Computed values

At the Stillinger-Weber (force field) level, ordered ZnS0.6Se0.2Te0.2 (No. 160) (+3% biaxial strain parallel to (10-10), zero out-of-plane strain) (remark: without LO-TO splitting) shows a top zone-centre optical mode of 419 1/cm.

According to r²SCAN, intermetallic SrZrPt2Zn2 (No. 164) has a room-temperature resistivity of 37.3 micro-ohm cm.